{"compound": "CsRbC2O4", "space_group": "P21/c", "method": "r2SCAN+rVV10", "formation energy [eV/atom]": -1.70}
{"compound": "MgZn₂As₂", "space_group": "P3̄m1, trigonal", "method": "HSE06", "formation energy [eV/atom]": -0.43}